Calculated properties

Crystal & Space group & Method & Remark & Result \\
\hline
FrEuCl3 & P4/mbm & r2SCAN+rVV10 shifted to the HSE06 gap & - & long-wavelength index of refraction 1.68; optical permittivity ε$_{opt}$ 2.83; index of refraction at 589 nm 1.72; birefringence Δn at long wavelengths 0.004; birefringence at a wavelength of 589 nm 0.006; ν$_d$ 21 \\
NaInSeS & I212121 & r2SCAN+rVV10 shifted to the HSE06 gap & - & long-wavelength index of refraction 2.18; optical permittivity ε$_{opt}$ 4.76; index of refraction at 589 nm 2.31; birefringence Δn at long wavelengths 0.078; birefringence at a wavelength of 589 nm 0.066; photon energy at which the direct absorption coefficient reaches 1 μm⁻¹ 2.76 eV \\
La3NBr6 & Pbca & r2SCAN+rVV10 shifted to the HSE06 gap & - & long-wavelength index of refraction 2.09; optical permittivity ε$_{opt}$ 4.36; index of refraction at 589 nm 2.15; birefringence Δn at long wavelengths 0.022; birefringence at a wavelength of 589 nm 0.023; ν$_d$ 24 \\
C$_8$H$_{12}$FeN$_2$O$_4$S & Pmc2$_1$ & r2SCAN+rVV10 shifted to the HSE06 gap & - & long-wavelength index of refraction 1.64; optical permittivity ε$_{opt}$ 2.68; index of refraction at 589 nm 1.66; birefringence Δn at long wavelengths 0.071; birefringence at a wavelength of 589 nm 0.075; ν$_d$ 55 \\
PbAl$_2$Si$_2$O$_8$ & C2/c & r2SCAN shifted to the HSE06 gap + spin-orbit coupling & - & long-wavelength index of refraction 1.69; optical permittivity ε$_{opt}$ 2.87; index of refraction at 589 nm 1.72; birefringence Δn at long wavelengths 0.020; birefringence at a wavelength of 589 nm 0.020; ν$_d$ 40 \\
CsAs2S4 & P-1 & r2SCAN+rVV10 shifted to the HSE06 gap & - & long-wavelength index of refraction 2.63; optical permittivity ε$_{opt}$ 6.93; index of refraction at 589 nm 2.92; birefringence Δn at long wavelengths 0.614; birefringence at a wavelength of 589 nm 0.881; ν$_d$ 5.9 \\
C12H16F6N2O4V2 & P-1 & r2SCAN+rVV10 shifted to the HSE06 gap & - & long-wavelength index of refraction 1.72; optical permittivity ε$_{opt}$ 2.98; index of refraction at 589 nm 1.76; birefringence Δn at long wavelengths 0.418; birefringence at a wavelength of 589 nm 0.473; ν$_d$ 24 \\
C$_5$H$_5$AgClN$_3$O$_3$ & P2$_1$2$_1$2 & r2SCAN+rVV10 shifted to the HSE06 gap & - & long-wavelength index of refraction 1.79; optical permittivity ε$_{opt}$ 3.20; index of refraction at 589 nm 1.84; birefringence Δn at long wavelengths 0.136; birefringence at a wavelength of 589 nm 0.159; ν$_d$ 21 \\
Mg$_{30}$NbVO$_{32}$ & P4/mmm & r2SCAN+U shifted to the HSE06 gap & - & long-wavelength index of refraction 1.75; optical permittivity ε$_{opt}$ 3.05; index of refraction at 589 nm 1.77; birefringence Δn at long wavelengths 0.002; birefringence at a wavelength of 589 nm 0.003; photon energy at which the direct absorption coefficient reaches 1 μm⁻¹ 4.16 eV \\
KIn$_2$PuBr$_6$ & R3 & r2SCAN+rVV10 shifted to the HSE06 gap & - & long-wavelength index of refraction 1.87; optical permittivity ε$_{opt}$ 3.50; index of refraction at 589 nm 1.92; birefringence Δn at long wavelengths 0.030; birefringence at a wavelength of 589 nm 0.035; ν$_d$ 24 \\
Sr$_2$Zn$_2$O$_2$TeS & P3m1 & r2SCAN shifted to the HSE06 gap + spin-orbit coupling & - & long-wavelength index of refraction 2.22; optical permittivity ε$_{opt}$ 4.95; index of refraction at 589 nm 2.33; birefringence Δn at long wavelengths 0.164; birefringence at a wavelength of 589 nm 0.206; photon energy at which the direct absorption coefficient reaches 1 μm⁻¹ 3.15 eV \\
Ba(OCN)I & Pnma & r2SCAN shifted to the HSE06 gap + spin-orbit coupling & - & long-wavelength index of refraction 1.86; optical permittivity ε$_{opt}$ 3.45; index of refraction at 589 nm 1.90; birefringence Δn at long wavelengths 0.161; birefringence at a wavelength of 589 nm 0.170; ν$_d$ 30 \\
K2LiPaO4 & P2/m & r2SCAN shifted to the HSE06 gap & - & long-wavelength index of refraction 1.77; optical permittivity ε$_{opt}$ 3.15; index of refraction at 589 nm 1.80; birefringence Δn at long wavelengths 0.123; birefringence at a wavelength of 589 nm 0.128; ν$_d$ 47 \\
AuSbF6 & Fm-3m & r2SCAN shifted to the HSE06 gap + spin-orbit coupling & - & long-wavelength index of refraction 1.55; optical permittivity ε$_{opt}$ 2.39; index of refraction at 589 nm 1.65; photon energy at which the direct absorption coefficient reaches 1 μm⁻¹ 1.87 eV; calculated offset of the absorption onset above the band gap 0.15 eV; photon energy at which the direct absorption coefficient reaches 10 μm⁻¹ 4.41 eV \\
C$_{15}$H$_{13}$Br$_2$MnN$_3$ & P-1 & r2SCAN+rVV10 shifted to the HSE06 gap & - & long-wavelength index of refraction 1.82; optical permittivity ε$_{opt}$ 3.31; index of refraction at 589 nm 1.87; birefringence Δn at long wavelengths 0.273; birefringence at a wavelength of 589 nm 0.308; ν$_d$ 21 \\
Ba$_2$HoOsO$_6$ & Fm-3m & r2SCAN shifted to the HSE06 gap & 4f levels left out & long-wavelength index of refraction 2.22; optical permittivity ε$_{opt}$ 4.91; index of refraction at 589 nm 2.38; photon energy at which the direct absorption coefficient reaches 1 μm⁻¹ 2.79 eV; calculated offset of the absorption onset above the band gap 0.90 eV; photon energy at which the direct absorption coefficient reaches 10 μm⁻¹ 2.88 eV \\